Formula, Symmetry, Case, Method, Remark, Result
pristine anatase TiO2(101), -, "Mo atom (in ClMoO2; bonded to 2 O and Cl, and to O of the surface) of the adsorbed product of the step MoO2Cl2 → MoO2Cl* + Cl*, surface coverage 0.86 nm⁻²", r²SCAN on r²SCAN+rVV10 geometries, "the product may have lower forms; less sure, as electrons probably drifted into a level that the hole pulls down", Bader charge of Mo with the core hole (hole charge included) 2.29 e; gain in QTAIM electron population of the adsorbate due to the core hole (exaggerates the charge transfer) 0.50
gas-phase reaction ZrEt(OMe)3 → ZrEt(OMe)2 + OMe, -, -, a collision-limit estimate on ωB97M(2)//PBE0-D3(BJ), not checked against measurements, log10 of an upper bound on the high-pressure rate constant in s⁻¹ at 200 °C -35.7; log10 of an upper bound on the high-pressure rate constant in s⁻¹ at 300 °C -26.1; log10 of an upper bound on the high-pressure rate constant in s⁻¹ at 400 °C -19.4
Pt(111) with 3.7 Cl per nm² on its terrace, -, "etch step *PtCl + *Cl → PtCl2(g) (the Pt is an adatom, and takes Cl from the terrace), 1.07 nm² cell", r²SCAN+rVV10, not checked against measurements; its electronic state is in doubt; the open-shell product is less sure, energy of reaction with the products at infinite separation 3.08 eV; energy change on desorption of the gaseous product 3.33 eV; E_des of the product from its lowest-energy adsorbed state found 3.57 eV
ZrO2 (amorphous), -, "reaction Zr-O + H2 → Zr-H + H-O of one molecule with one Zr-O bond, attack on Zr bonded to 7 O, cleaving one typical 2.02 Å bond to O that links 3 Zr, at 107° and 145° to that bond", PBE0-D3(BJ) on r²SCAN+rVV10 geometries, "barely checked against measurements; a learned potential made the glass; other bonds change too; probably about 0.2 eV too low, to judge by coupled cluster on molecules; the search is unsure in glasses with a metal; the attacked bond doesn't fully break", E(TS) − E(free molecule) − E(empty glass) 2.01 eV
Lu5NiPb3, "P6_3/mcm, No. 193", structure optimized with r2SCAN, r²SCAN + spin-orbit coupling + Boltzmann transport with a constant mean free path, the same calculation in r2SCAN missed its lab check, apparent charge-carrier density from the modulus of the mean Hall constant at 295 K 0.913 ×10²² cm⁻³; Hall mobility at 295 K normalized to a 1 nm mean free path 2.56 cm² V⁻¹ s⁻¹
α-quartz SiO2, "P3_221, No. 154", "N_O–H_i center, charge 0, C1 symmetry, local vibrational mode: the highest of 3, mainly a stretch of N-H", r2SCAN, -, H→D isotope shift of the defect's harmonic vibrational frequency -942.4 cm⁻¹; harmonic H/D frequency ratio with the defect's H replaced by D 1.369; harmonic ¹⁴N → ¹⁵N isotope shift for the defect N atom -7.4 cm⁻¹
"h-BN (monolayer, freestanding) with C_B and an adjacent H adatom", -, -, rev-vdW-DF2, the same atoms are lower as another defect; the conduction band edge is a weakly bound state; such values missed their lab check, transition level ε(0/2+) measured down from the CBM 5.52 eV
carbon-doped oxide (SiCOH) with one CH3 per Si (amorphous Si22C22O33H66 model), -, "reaction Si-CH3 + HCl → Si-Cl + CH4 of one molecule with one Si-CH3 bond, scission of one 1.84 Å bond chosen for its low-lying transition state, with 3 O and 1 C around the attacked silicon and 3 H and 1 Si around the leaving carbon, whose other bonds lie 111°, 111° and 112° from it", rev-vdW-DF2 on r²SCAN+rVV10 geometries, the same calculation in r2SCAN+rVV10 missed its lab check on reaction energies; the glass is a bond-switching model, "E_products − E_reactants (free molecule and empty glass as reactants, byproduct removed to the gas phase) -0.97 eV"
Ir, Fm-3m, "Al-O pair (Al on Ir's site and O off-centre on a vacant Ir site), 108-site supercell", RPBE on rescaled r²SCAN geometries, the same calculation in r2SCAN missed its lab check on indium's pairs in Cu and Ag; may include binding to the vacancy beside O, maximum binding energy among the configurations examined (attraction positive) 0.867 eV
aqueous reaction H3PO4 + H10N6OSi4 (SMILES O[Si]12N[SiH]3N[SiH](N[SiH](N3)N1)N2) → H13N6O5PSi4 (SMILES N[SiH]1N[SiH]2N[SiH](N1)N[Si](O)(OP(=O)(O)O)N2), -, "1 M undissociated species in pure water, implicit solvent only", LC-ωPBE-D3(BJ)/SMD//B3LYP-D4, checked against only a few measurements, G(products) − G(reactants) at 25 °C -140.9 kJ/mol
CHCHCC surface species on an Al3Ta(110) slab with aluminum termination, -, -, rev-vdW-DF2, -, Bader net charge Q_ads -2.95 e; work function shift on adsorption at 1 adsorbate per 1.4 nm² 0.00 eV; largest harmonic frequency of the adsorbed species 3049 cm⁻¹
SH on P's site in free-standing monolayer phosphorene, -, -, HSE06, -, lowest-energy charge state for a mid-gap Fermi level 0.00 e; lone stable charge state 0.00 e
gaseous SeMe(SiH3), -, name: methyl(silyl)selenium, binary-encounter-Bethe (BEB) theory on Hartree-Fock orbitals with an ωB97M-V threshold, not checked against measurements, "electron-impact ionization rate constant (Maxwellian EEDF, Te = 2 eV) 5.2e-16 m³/s; electron-impact ionization rate constant (Maxwellian EEDF, Te = 3 eV) 3.5e-15 m³/s; electron-impact ionization rate constant (Maxwellian EEDF, Te = 5 eV) 2e-14 m³/s; electron-impact ionization rate constant (Maxwellian EEDF, Te = 10 eV) 9.3e-14 m³/s"
diamond cubic Si, Fd-3m, interstitial As, HSE06, a lower state may be missing; this method missed its lab check on levels, "no-phonon line energy for electron trapping by the defect in charge state +1 0.59 eV; reorganisation energy λ for electron capture by a centre of charge +1 0.18 eV; mean phonon energy Eph for capture of an electron by the +1 charge state 30 meV; lower bound to the Huang-Rhys S factor for electron capture at a centre in charge state +1 6.2; classical electron capture barrier for charge state +1 0.23 eV; Eem (radiative e⁻ capture, initial charge +1) 0.41 eV"
the reaction Mo(PhMe)2* + O* → Mo(cyclo[C(CH2)CHCHCHCHCH])(PhMe)* + OH* on Mo(110), -, -, harmonic transition-state theory on r²SCAN+rVV10//rev-vdW-DF2, the same calculation in rev-vdW-DF2 missed its lab check on barriers, "log₁₀(k1/s⁻¹), forward step, per site with θ = 1 for each adsorbed reactant, T = 200 °C 0.1; log₁₀(k1/s⁻¹), forward step, per site with θ = 1 for each adsorbed reactant, T = 300 °C 2.3; log₁₀(k1/s⁻¹), forward step, per site with θ = 1 for each adsorbed reactant, T = 400 °C 3.8; log10 of the reverse reaction rate per site in s⁻¹ at unit coverages and 300 °C -21.6"
BaHg2Tl2, "P4_2/mnm, No. 136", structure optimized with r2SCAN, PBEsol + Boltzmann transport with a constant relaxation time, the same calculation in r2SCAN missed its lab check on Hall coefficients for a constant mean free path; the mean Hall coefficient's sign depends on the scattering that is assumed, "ordinary RH (B ∥ a, B → 0, 295 K) -2.62 ×10⁻¹⁰ m³/C; normal Hall coefficient at 295 K in a weak magnetic field parallel to c (negative for n-type conduction) -0.924 ×10⁻¹⁰ m³/C; directional mean of the ordinary Hall coefficient for ωcτ ≪ 1 at 295 K (RH < 0 for electrons) -2.05 ×10⁻¹⁰ m³/C"
reactant complex of the gas-phase addition Ta((CH3)3CN)(N(CH3)2)3 + BH3 → TaH(BH2NC(CH3)3)(N(CH3)2)3, -, singlet state, ωB97X-D3(BJ), -, "S_rel (298 K, 1 bar, separated reactants as zero) -158.8 J/(mol K); r_Ta–B (extra reactant–reactant bond) 2.41 angstrom; Mayer bond order of the additional Ta–B bond between the two reactants 0.28; r_N–B (extra reactant–reactant bond) 1.56 angstrom; Mayer bond order of the additional N–B bond between the two reactants 0.84; Hirshfeld group charge Q of the atoms originating from the first reactant 0.20 e"
CHCO(a) → CHC(a) + O(a) on the Cu(111) facet, -, -, r²SCAN+rVV10//rev-vdW-DF2, not checked against measurements, ΔrE for separately adsorbed species 0.61 eV
gaseous TeO3, -, name: tellurium trioxide, ωB97X-D3(BJ), -, r(Te-O) (center to ligand) 1.766 angstrom; O–Te–O angle 120 degrees
amorphous In-Ga-Zn oxide (In:Ga:Zn = 4:2:3), -, "In atom (neighbours O at 2.09, 2.19, 2.22 and 2.29 Å; H at 1.74 Å; nearest metal Zn at 2.92 Å; 1.74 Å from the defect) at interstitial H (charge -1; as H on metal; nearest metals In at 1.7 Å, In at 2.4 Å, In at 3.1 Å, Zn at 3.3 Å and Zn at 3.6 Å)", r²SCAN ΔSCF, "not checked against measurements; a learned potential made the glass; usually not the lowest form at this charge; without the cell's charged background, about 0.2 eV higher per unit of positive charge", In 3d binding energy relative to the average for indium in the defect-free film -0.25 eV
am-Al2O3 with a surface OH concentration of 7.2 per nm², -, "C atom (bonded to 3 H and Si; one of 3 alike) of intact adsorbed SiMe3F, surface coverage 0.90 nm⁻²", r²SCAN on r²SCAN+rVV10 geometries, "one small patch, and a learned potential made the glass; the surface is metastable, as it has a lower form", ground-state QTAIM charge of C -0.75 e; Bader charge of C with the core hole (hole charge included) -1.41 e; gain in QTAIM electron population of the adsorbate due to the core hole (exaggerates the charge transfer) 0.06; range of initial-state C 1s core-level shifts among like atoms (max − min) 0.40 eV
gas-phase reaction Al(CH3CH(CH3)O)(CH3)2 + SiF(OH)(OSiH3)2 → Al(OSiF(OSiH3)2)(CH3)2 + CH3CH(CH3)OH, -, second reactant: a molecular model of a silanol beside a fluoride; surface modeled: silica, PBE0-D3(BJ)//ωB97X-D3(BJ), "not checked against measurements; the pair has a much lower bound form, so the molecule may stay on the site instead; the new group bends back onto the metal, which a surface may not allow", reaction enthalpy ΔHr (298 K) -36.0 kJ/mol
gas-phase dissociative electron attachment e⁻ + TeMeBr → TeBr + CH3⁻, -, -, CCSD(T)//ωB97X-D3(BJ), not checked against measurements, thermodynamic energy threshold E_thr at 0 K 2.12 eV
an O vacancy near the interface of SiO2 on Si(110), -, "0.6 Å into the amorphous SiO2 from interface 2, at a site bonded to 2 Si", HISS, one site in one model; shallow levels aren't counted, thermodynamically stable charge state across the entire band gap of Si 0.00 e
Al–F bond cleavage (Al(N(CH3)2)3F* → Al(N(CH3)2)3* + F*) on the Al/Rh termination of RhAl(110), -, -, rev-vdW-DF2, this method missed its lab check, energy barrier for the surface reaction from the adsorbed initial state 0.94 eV
gaseous Zr(SH), -, name: (sulfanyl)zirconium, ωB97M-V without VV10//ωB97X-D3(BJ), a ground state's spin is unsure, permanent dipole moment (PDM) 3.56 D
"Sn at the Mo/SiO2 coincidence phase boundary, (110) plane of Mo against the O-terminated (0001) plane of α-quartz SiO2", -, "Γ = 1/1.19 atoms/nm², 17:6 interface supercell, twisted by 4.7°, SiO2 lattice strained -0.9% and -4.3%", PBEsol, "the same calculation in r2SCAN missed its lab check; an idealized interface, with no sites tried inside the SiO2; the partner has distorted; the conductor would break within itself first; the fracture surfaces are metastable; the bare oxygen-rich face may have a lower form", "Rice-Wang strengthening energy per solute atom (positive = strengthening, negative = embrittling), solute remaining on the Mo surface -3.06 eV"
CsCl-type NiAl, -, point defect P_Al, PBEsol, not checked against measurements, relaxation volume -2.0 Å^3; slope of the defect formation energy versus biaxial strain in the (001) plane (tensile positive) 15 meV/%; strain derivative of the defect formation energy under uniaxial tension along [100] 4 meV/%
CoCl2 (10-14) surface, -, "reaction Co* + 2 Cl* + TMEDA(g) → Co vacancy + CoCl2(TMEDA)(g) (TMEDA = tetramethylethylenediamine) at a top Co atom (originally bonded to 5 Cl), 1.49 nm² supercell", r²SCAN+rVV10, not checked against measurements, total reaction energy per atom removed 0.47 eV
"fluorinated bixbyite In2O3(111), with 3.4 F per nm²", -, "ligand transfer F* + SiCl2(CH3)2 → Cl* + SiFCl(CH3)2, which hands Cl to a top In atom (originally bonded to 3 O and 3 F), 1.78 nm² cell", r²SCAN+rVV10, -, "r(Cl-In) at the TS, bond formed 3.81 angstrom; r(Si-F) at the TS, bond formed 2.01 angstrom; r(Si-Cl) at the TS, bond broken 2.25 angstrom; r(F-In) at the TS, bond broken 2.35 angstrom; lower bound on ν‡, the imaginary frequency at the saddle point 116 cm⁻¹"
CCHCHCCHC* → CCHCHC* + CHC* on Rh(111) precovered with 4.0 N atoms/nm², -, supercell area of 1.01 nm², r²SCAN+rVV10//rev-vdW-DF2, "not checked against measurements; the layer rearranges into a higher form than its reference, and a lower one may exist; the slab's lower magnetic state isn't used", ΔrE for separately adsorbed species 0.50 eV
MoS2 (monolayer), -, "one impact of a neutral 5 eV H atom, incident along the normal, on a line that passes 1.44 Å from S at the top and 1.89 Å from S at the top, slab at 0 K, at the moment of the greatest force on the projectile", HSE06 on r²SCAN geometries, "not checked against measurements; one trajectory, not a mean", PE vs. resting slab + distant projectile 0.51 eV